Formula; Symmetry; Case; Method; Result
Pd2Si; P-62m; Fe interstitial (Fe_i); r2SCAN; "Bader charge of Fe 0.54 e; magnetic moment of Fe 3.13 μB; relaxation volume 14.7 Å³; shortest Fe-Si distance 2.45 Å; shortest Fe-Pd distance 2.46 Å"
VN; P-6m2; vacancy-mediated Fe diffusion, occupying the N lattice site, associated with a missing N atom; r2SCAN; "Bader charge of Fe (in the lowest state) -0.95 e; magnetic moment of Fe (in the lowest state) 0.21 μB; relaxation volume (in the lowest state) 8.8 Å³; shortest Fe-N distance (in the lowest state) 1.96 Å; shortest Fe-V distance (in the lowest state) 2.04 Å"